DFT results

RPBE//rev-vdW-DF2 gives the CH4/RhAl(110) adsorption system (Al/Rh-terminated, 7.9 CH3/nm² preadsorbed) (slab cell with a surface area of 1.01 nm²) (remark: the same calculation in rev-vdW-DF2 missed its lab check on clean surfaces) a ΔE_ads (negative for stable adsorption) of 0.05 eV and an adsorption energy difference from the bare surface (positive if weaker) of -0.02 eV.

RPBE//rev-vdW-DF2 predicts that the Co(CO)3(NO)/CoAl(110) adsorption system (Al/Co-terminated, 2.2 CH3CH(CH2)CH3/nm² preadsorbed) (slab cell with a surface area of 0.91 nm²) (remark: the same calculation in rev-vdW-DF2 missed its lab check on clean surfaces; an adsorbed state may be short-lived; it may split as it lands) has a ΔE_ads (negative for stable adsorption) of -0.75 eV.

HSE06-D3//r2SCAN+rVV10 gives CoCp(CO)2 adsorbed on bare GaN(10-10) (molecular adsorbate, areal density 1.01 nm⁻²) (remark: not checked against measurements) a binding energy to the surface (negative if bound) of -2.83 eV.

optB88-vdW//rev-vdW-DF2 predicts that Al(CH3)3 on Br-precovered Mo(321) (6.3 Br/nm²) (slab cell with a surface area of 1.11 nm²) (remark: the same calculation in rev-vdW-DF2 missed its lab check on clean surfaces; an adsorbed state may be short-lived) has a ΔE_ads (negative for stable adsorption) of -0.56 eV and an adsorption energy difference from the bare surface (positive if weaker) of 1.81 eV.

r2SCAN+rVV10 in VASP predicts that Ti(NMe2)4 adsorbed on hydroxylated β-Ga2O3(010), with 5.8 terminal OH and 5.8 bridging OH per nm² (molecular adsorbate, areal density 0.73 nm⁻²) (remark: not checked against measurements; partly dissociated, with a bond stretched by over 18%; at best metastable, as a reacted form is lower in r2SCAN+rVV10) has a binding energy to the surface (negative if bound) of -1.38 eV.

RPBE//rev-vdW-DF2 gives Ru(Me-amd)2(CO)2 adsorbed on Ru(10-15) precovered with 5.9 NH per nm² (1.69 nm² cell, Me-amd: N,N'-dimethylacetamidinate) (remark: the same calculation in rev-vdW-DF2 missed its lab check on clean surfaces; the layer rearranges into a higher form than its reference, and a lower one may exist; the search may have missed a lower arrangement of the layer) a ΔE_ads (negative for stable adsorption) of 1.30 eV.

r2SCAN+rVV10//rev-vdW-DF2 predicts that Si2H6 adsorbed on a Ni/Si-terminated NiSi(111) slab already carrying 1.3 iPr-amd per nm² (1.54 nm² cell, iPr-amd: N,N'-diisopropylacetamidinate) (remark: the same calculation in rev-vdW-DF2 missed its lab check on clean surfaces; an adsorbed state may be short-lived) has a ΔE_ads (negative for stable adsorption) of -0.44 eV.

vdW-DF2 predicts that CoCp2 adsorbed on bare Al(111) (molecular adsorbate, areal density 0.91 nm⁻²) (remark: the same calculation in r2SCAN+rVV10 missed its lab check) has a binding energy to the surface (negative if bound) of -0.54 eV.

optB88-vdW//rev-vdW-DF2 gives AlHCl2 adspecies on the Al termination of NiAl(100) (remark: the same calculation in rev-vdW-DF2 missed its lab check) a ΔE_ads (negative for stable adsorption) of -2.64 eV and a formation energy, ΔE_form, using solid Al, HCl gas and H2 gas as references of -4.55 eV.

HSE06-D3//r2SCAN+rVV10 predicts that F2 adsorbed on hydroxylated wurtzite ZnO(10-10), with 3.0 terminal OH, 3.0 bridging OH and 3.0 H2O per nm² (coverage 0.75 per nm², intact) (remark: not checked against measurements; at best metastable, as a reacted form is lower in r2SCAN+rVV10) has a binding energy to the surface (negative if bound) of 0.07 eV.

r2SCAN+rVV10//rev-vdW-DF2 predicts that Hhfac adsorbed on Rh(100) (Hhfac: hexafluoroacetylacetone (enol)) (remark: the same calculation in rev-vdW-DF2 missed its lab check) has a ΔE_ads (negative for stable adsorption) of -3.06 eV and a formation energy relative to H2O(g), CH4(g), HF(g) and H2(g) of 7.50 eV.

rev-vdW-DF2 predicts that Mo(C6H6)2* on Si-terminated tetragonal MoSi2(112) with I* preadsorbed at 4.8 nm⁻² (slab cell with a surface area of 1.65 nm²) (remark: this method missed its lab check on clean surfaces; includes a transfer of charge that depends on the cell, and is probably overstated) has a ΔE_ads (negative for stable adsorption) of -1.24 eV and an adsorption energy difference from the bare surface (positive if weaker) of -0.20 eV.

ωB97M-V//r2SCAN+rVV10 predicts that C2H4 adsorbed on a free monolayer of WS2 (coverage 0.72 per nm², intact) (remark: not checked against measurements) has a binding energy to the surface (negative if bound) of -0.23 eV.

r2SCAN+rVV10//rev-vdW-DF2 predicts that the CHCF/Ir(100) adsorption system (remark: the same calculation in rev-vdW-DF2 missed its lab check) has a ΔE_ads (negative for stable adsorption) of -4.82 eV and a formation energy relative to CH4(g), HF(g) and H2(g) of 1.60 eV.

rev-vdW-DF2 gives SiHCl3 adsorbed on Si-terminated Mo3Si(110) precovered with 8.9 Cl per nm² (1.35 nm² cell) (remark: this method missed its lab check on clean surfaces) a ΔE_ads (negative for stable adsorption) of -0.30 eV.

rev-vdW-DF2//r2SCAN+rVV10 predicts that hexafluorobutadiene adsorbed on chlorinated rutile TiO2(110), with 2.6 terminal Cl and 2.6 bridging Cl per nm² (molecular adsorbate, areal density 0.87 nm⁻²) (remark: not checked against measurements; depends on the slab's thickness) has a binding energy to the surface (negative if bound) of -0.74 eV.